compound, case, functional, remark, result
one Se atom on free-standing graphene with a four-atom hole (one C and its three neighbours), -, transition-state theory on rev-vdW-DF2 on r2SCAN+rVV10 geometries, "not checked against measurements; bonds of the sheet break open; a lower site may be missing; only between two bound sites, not for getting free; rough, by a factor of ten or more; no tunnelling", log10 of the jump frequency in s⁻¹ from the landing site over the through-membrane barrier at 25 °C 3.7; log10 of the jump frequency in s⁻¹ from the landing site over the through-membrane barrier at 400 °C 8.6
"ZnO (wurtzite), In content 8.33% of cation sites, compensating cation vacancies 4.17% of cation sites", "zero stress, one Zn42In4O48 special quasirandom structure (SQS)", r2SCAN+rVV10, not checked against measurements, a-axis length 3.267 Å; lattice parameter c 5.159 Å
amorphous In-Ga-Zn oxide (In:Ga:Zn = 3:1:1), "O atom (bonded to 2 In and 1 Ga; to 3 In and 1 Ga without the defect; 3.05 Å from the defect) at an O vacancy (charge +2; the missing O was bonded to 1 In and 2 Ga; nearest metals Ga at 2.1 Å, Ga at 2.2 Å, In at 2.8 Å, In at 3.4 Å and In at 3.5 Å)", LAK on r2SCAN geometries, such values missed their lab check; a learned potential made the glass, ¹⁷O quadrupole coupling constant (C_Q) 3.51 MHz
"Br-terminated Ge(100)-(2×1), one Br per dimer atom", "etch step (*Ge)2(*GeBr)GeBr + Cl(g) → (*Ge)2GeBrCl + *GeBr• (Cl• breaking the Ge-Ge dimer bond), 1.28 nm² slab cell", RPBE//r2SCAN+rVV10, r2SCAN+rVV10 missed its lab check on barriers; a barrierless path may exist; semilocal DFT tends to lower or remove radicals' barriers, reverse reaction barrier -0.02 eV
SiH3N(CH3)2 on the Si-terminated CoSi2(111) surface with a precoverage of 4.0 Cp per nm², slab cell with a surface area of 1.49 nm², rev-vdW-DF2, this method missed its lab check on clean surfaces; an adsorbed state may be short-lived; the layer has a lower arrangement that the search missed; the clean surface's cell may differ in width; it binds differently on the clean surface, ΔΔE_ads vs. clean surface (positive = weaker binding) 0.48 eV
clean (10-10)-oriented GaN surface, "C atom (in C8H13Pt; bonded to 3 H and Pt; one of 2 alike) of reacted Pt(MeCp)Me3 (split into C8H13Pt (on Ga and N) and CH3 (on Ga)), coverage = 1.01/nm2", r2SCAN+rVV10, other products may be lower, d_C-H 1.09 Å; d_C-Pt 2.10 Å; height relative to the topmost heavy atom of the surface before adsorption 3.1 Å
c-indium(III) oxide, "Co-on-In substitution (Co_In), charge -1, spin 3/2, on the In site with 6 O at a mean 2.19 Å, about C2 symmetry, nucleus: In with 6 O at 2.11 to 2.25 Å, 3.83 Å from the atom with the most spin, mean of 2 alike", HSE06, "rough, as it's sensitive to the k-mesh; the isotropic part lacks core polarization", smallest-magnitude principal value of the ¹¹⁵In hyperfine tensor 7.15 MHz; indium-115 hyperfine tensor eigenvalue with the second-largest absolute value 7.56 MHz; largest-magnitude principal component of the indium-115 hyperfine interaction 8.85 MHz
the gas-phase dissociative electron attachment e⁻ + TaF4(NH2) → TaF3(NH2) + F⁻, -, CCSD(T)//ωB97X-D3(BJ), not checked against measurements, 0 K thermochemical threshold energy 2.95 eV
Mo(110) with no preadsorbed species, "band of the symmetric C-H stretch of CH3 bonded to C (one mode per cell) at the reacting site after the step ZnEt2 → ZnEt* + Et*, 1.1 nm² per periodic cell", PBEsol, not checked against measurements; the product may have lower forms, "integrated IR absorption intensity per cell, polarised along the surface normal 9.7 km/mol"
interfacial diffusion of Sn along the Ti-terminated Ir(111)–TiN(111) coincidence boundary, "16:13 surface unit cells, twist angle 13.9°, in-plane strain in TiN of 0.8% and 0.8%", RPBE, "the same calculation in r2SCAN missed its lab check; an idealized interface; metastable, as the host can rebuild around the defect", ΔE(Sn_Ir–V_Ir) vs. the lowest-energy Sn configuration there 0.85 eV
"In-Ga-Zn oxide (amorphous, 1:2:1 metal atomic ratio)", "Ga atom (neighbours O at 1.87, 1.90 and 1.92 Å; H at 1.57 Å; nearest metal Zn at 3.00 Å; 1.57 Å from the defect) at an O vacancy holding one H (charge +1; as H on metal; the missing O was bonded to 2 Ga and 1 Zn; nearest metals Ga at 1.6 Å, Zn at 2.6 Å, Ga at 2.7 Å, Ga at 2.9 Å and Ga at 3.1 Å)", LAK on r2SCAN geometries, such values missed their lab check; a learned potential made the glass, quadrupole interaction constant C_Q of the ⁷¹Ga nucleus 28.9 MHz; quadrupole asymmetry parameter η 0.71
bare GeO2 rutile (110), "etch step Cl2(g) → Cl (on 1 Ge) + Cl (on 1 O) (Cl2 breaking its Cl-Cl bond), A_cell = 1.07 nm²", r2SCAN+rVV10, sensitive to the slab's thickness, scissile Cl–Cl bond length in the transition-state geometry 2.42 Å; lower-bound value of the transition structure's imaginary frequency 225 1/cm